DFT-PBEsol gives tetragonal MgAg2Sn (P4/mmm, #123) an elastic constant C33 of 111.0 GPa, an elastic constant C44 of 24.26 GPa, a Hill-averaged Poisson ratio of 0.362, a longitudinal wave velocity of the polycrystalline aggregate of 3.782 km/s, a polycrystalline transverse sound velocity of 1.758 km/s and an elastic Debye temperature θ_D of 221.3 K.
DFT-PBEsol gives trigonal ScPd2In2 (P-3m1, #164) an elastic constant C33 of 240.2 GPa, an elastic constant C44 of 38.77 GPa, an isotropically averaged Drude plasma energy of 4.656 eV, a free-carrier plasma energy in the ab plane of 4.085 eV, an intraband plasma energy for polarisation parallel to the c axis of 5.628 eV and a directionally averaged resistivity–mean free path product of 16.53 10⁻¹⁶ Ω m².
DFT-PBEsol gives hexagonal Zr3Ti3CoSe2 (P-62m, #189) an elastic constant C33 of 232.3 GPa, an elastic constant C44 of 99.43 GPa, a Hill-averaged Poisson ratio of 0.268, a longitudinal wave velocity of the polycrystalline aggregate of 6.000 km/s, a polycrystalline transverse sound velocity of 3.378 km/s and an elastic Debye temperature θ_D of 437.1 K.
DFT-PBEsol predicts that hexagonal TaTiVN3 (P-6, #174) has an elastic constant C33 of 659.5 GPa, an elastic constant C44 of 153.8 GPa, an isotropically averaged Drude plasma energy of 3.174 eV, a free-carrier plasma energy in the ab plane of 2.778 eV, an intraband plasma energy for polarisation parallel to the c axis of 3.845 eV and a directionally averaged resistivity–mean free path product of 21.08 10⁻¹⁶ Ω m².
DFT-PBEsol gives hexagonal Sc3Rh3Ge2Si (P-62m, #189) an elastic constant C33 of 223.7 GPa, an elastic constant C44 of 96.92 GPa, a Hill-averaged Poisson ratio of 0.275, a longitudinal wave velocity of the polycrystalline aggregate of 6.141 km/s, a polycrystalline transverse sound velocity of 3.421 km/s and an elastic Debye temperature θ_D of 452.6 K.
DFT-PBEsol gives CaGeIn4O8 (R3m) an elastic constant C33 of 143.8 GPa, an elastic constant C44 of 26.51 GPa, a Hill-averaged Poisson ratio of 0.349, a longitudinal wave velocity of the polycrystalline aggregate of 5.156 km/s, a polycrystalline transverse sound velocity of 2.481 km/s and an elastic Debye temperature θ_D of 346.3 K.
DFT-PBEsol gives tetragonal platinum(II) sulfate (PtSO4) (I-4, #82) an elastic constant C33 of 65.08 GPa, an elastic constant C44 of 23.72 GPa, a Hill-averaged Poisson ratio of 0.215, a longitudinal wave velocity of the polycrystalline aggregate of 4.336 km/s, a polycrystalline transverse sound velocity of 2.612 km/s and an elastic Debye temperature θ_D of 373.4 K.
DFT-PBEsol gives In3GaP2Sb2 (R3m) an elastic constant C33 of 107.1 GPa, an elastic constant C44 of 23.47 GPa, a Hill-averaged Poisson ratio of 0.289, a Vickers hardness (empirical model) of 4.061 GPa, a longitudinal wave velocity of the polycrystalline aggregate of 4.146 km/s and a polycrystalline transverse sound velocity of 2.258 km/s.
DFT-PBEsol predicts that tetragonal Y2CuIn (P4/mmm, #123) has an elastic constant C33 of 102.6 GPa, an elastic constant C44 of 43.51 GPa, an isotropically averaged Drude plasma energy of 3.616 eV, a free-carrier plasma energy in the ab plane of 3.576 eV, an intraband plasma energy for polarisation parallel to the c axis of 3.695 eV and a directionally averaged resistivity–mean free path product of 15.35 10⁻¹⁶ Ω m².
HSEsol predicts that hexagonal ScZrN (P-6m2, #187) has an elastic constant C33 of 247.1 GPa, an elastic constant C44 of 41.94 GPa, a Hill-averaged Poisson ratio of 0.259, a longitudinal wave velocity of the polycrystalline aggregate of 6.658 km/s, a polycrystalline transverse sound velocity of 3.799 km/s and an elastic Debye temperature θ_D of 504.6 K.
DFT-PBEsol gives SrBaNI (P-6m2) an elastic constant C33 of 83.94 GPa, an elastic constant C44 of 22.53 GPa, a Hill-averaged Poisson ratio of 0.278, a longitudinal wave velocity of the polycrystalline aggregate of 3.693 km/s, a polycrystalline transverse sound velocity of 2.047 km/s and an elastic Debye temperature θ_D of 222.9 K.
DFT-PBEsol predicts that tetragonal Nb2RhNiCu2Al2 (P-4m2, #115) has an elastic constant C33 of 219.1 GPa, an elastic constant C44 of 88.40 GPa, a Hill-averaged Poisson ratio of 0.382, a longitudinal wave velocity of the polycrystalline aggregate of 5.674 km/s, a polycrystalline transverse sound velocity of 2.484 km/s and an elastic Debye temperature θ_D of 347.8 K.
DFT-HSE06 predicts that Y2Ni2Te (P-6m2) has an elastic constant C33 of 127.5 GPa, an elastic constant C44 of 12.94 GPa, a Hill-averaged Poisson ratio of 0.388, a longitudinal wave velocity of the polycrystalline aggregate of 4.069 km/s, a polycrystalline transverse sound velocity of 1.740 km/s and an elastic Debye temperature θ_D of 208.2 K.
DFT-PBEsol gives rhombohedral V3Mo3Pd2 (R32, #155) an elastic constant C33 of 330.4 GPa, an elastic constant C44 of 118.1 GPa, a Hill-averaged Poisson ratio of 0.336, a longitudinal wave velocity of the polycrystalline aggregate of 6.147 km/s, a polycrystalline transverse sound velocity of 3.058 km/s and an elastic Debye temperature θ_D of 421.2 K.
DFT-PBEsol gives hexagonal YTiPt4Al2 (P-6m2, #187) an elastic constant C33 of 234.3 GPa, an elastic constant C44 of 31.96 GPa, a Hill-averaged Poisson ratio of 0.372, a longitudinal wave velocity of the polycrystalline aggregate of 4.341 km/s, a polycrystalline transverse sound velocity of 1.961 km/s and an elastic Debye temperature θ_D of 256.1 K.
BEEF-vdW predicts that hexagonal SrIr5 (P6/mmm, #191) has an elastic constant C33 of 401.0 GPa, an elastic constant C44 of 73.26 GPa, a Hill-averaged Poisson ratio of 0.327, a longitudinal wave velocity of the polycrystalline aggregate of 4.252 km/s, a polycrystalline transverse sound velocity of 2.155 km/s and an elastic Debye temperature θ_D of 272.4 K.